Computed values

formula  symmetry  system  functional  remark  result  measured
Mo2RuNiSi2  Ima2  -  DFT-r2SCAN  -  density 7.420 g/cm³; mean distance to the nearest neighbour 2.418 Å; lattice constant a 8.029 Å; lattice constant b 8.028 Å; lattice constant c 11.33 Å  -
CCl3F3Sn  C2/m  -  r²SCAN+rVV10+SOC  -  computed band gap 4.23 eV  -
wurtzite cadmium oxide  P63mc  -2% strain applied along the [11-20] axis  DFT-HSE06  -  computed smallest direct gap 1.088 eV  CdO (Fm-3m): smallest direct gap = 2.29 eV (polycrystal, optical, degenerate n-type, annealed at 1000 C, Burstein-shifted, photocurrent spectroscopy)
MnFe2Pd2Ni7  Pmm2  -3% biaxial strain parallel to (001)  vdW-DF  -  computed band gap 0.00 eV  -
Ca2ScMoO6  C2/m  -  DFT (LDA)  doubtful: it includes the strain energy of another functional's geometry  formation energy -3.21 eV per atom  -
ZnSnSSe  P63mc  -0.5% biaxial strain parallel to (0001)  revM11  -  computed band gap 5.26 eV  -
Al3SbAs2  P-3m1  -  DFT-HSE06  -  computed band gap 0.00 eV  -
Ta8N  P42/mnm  -  DFT-HSE06  -  volume 16.6 Å³ per atom  -
LaLu5IrS2  Amm2  -  r²SCAN+SOC  -  formation energy -0.96 eV per atom  -
KGeO  I4/mmm  -  MACE-MPA-0 (machine-learned potential)  without LO-TO splitting  highest zone-center phonon frequency 671 cm⁻¹  -
TiNi5  Cmmm  +1.5% biaxial strain parallel to (001)  DFT-r2SCAN  -  volume 11.2 Å³ per atom  -
ordered ScAs0.5Sb0.5  P4/mmm  -  DFT-r2SCAN  -  bulk modulus 79 GPa  -